According to r2SCAN + SOC, negative charge carriers (e⁻) in Zn<sub>2</sub>AlAsO<sub>6</sub> (C2/c) has a (S²σ/τ)_max at room temperature of 2.3 ×10¹⁰ W/(m K² s), a (S²σ/τ)_max at T = 600 K of 6.3 ×10¹⁰ W/(m K² s) and a (S²σ/τ)_max at T = 900 K of 11 ×10¹⁰ W/(m K² s).

According to HSE06 + SOC, negative charge carriers (e⁻) in WMoTe<sub>4</sub> (Cmm2) has a (S²σ/τ)_max at room temperature of 19 ×10¹⁰ W/(m K² s), a (S²σ/τ)_max at T = 600 K of 48 ×10¹⁰ W/(m K² s) and a (S²σ/τ)_max at T = 900 K of 73 ×10¹⁰ W/(m K² s).

According to r2SCAN + SOC, negative charge carriers (e⁻) in M-diniobium pentoxide has a (S²σ/τ)_max at room temperature of 3.2 ×10¹⁰ W/(m K² s), a (S²σ/τ)_max at T = 600 K of 6.9 ×10¹⁰ W/(m K² s) and a (S²σ/τ)_max at T = 900 K of 10 ×10¹⁰ W/(m K² s).

At the HSE06 + SOC level, negative charge carriers (e⁻) in CsLiF<sub>2</sub> (C2/c) shows a (S²σ/τ)_max at room temperature of 2.9 ×10¹⁰ W/(m K² s), a (S²σ/τ)_max at T = 600 K of 8.0 ×10¹⁰ W/(m K² s) and a (S²σ/τ)_max at T = 900 K of 15 ×10¹⁰ W/(m K² s).